Task: estimate the r²SCAN result for Sn on Hf's site next to Y on Hf's site in monoclinic HfO2 [P21/c] (charge -1).
Answer: q_Bader(Hf) for one atom 3.1 Å from the defect center 2.65 e, q_Bader(O) for one atom 3.1 Å from the defect center -1.31 e, average net Bader charge of 2 oxygen atoms at a distance of 3.2 Å from the defect centre -1.35 e, q_Bader(O) for one atom 3.6 Å from the defect center -1.34 e, q_Bader(O) for one atom 3.9 Å from the defect center -1.36 e and q_Bader(O) for one atom 4.0 Å from the defect center -1.34 e